| compound | case | theory | remark | energy of the segregated solute minus that of the solute on a substitutional site in bulk Mo [eV] |
|---|---|---|---|---|
| P at the Σ3 (110) twist grain boundary in bcc Mo | substituting for Mo 1.2 Å from the boundary plane, one solute atom per 0.84 nm² | r2SCAN | this method missed its lab check | -0.43 |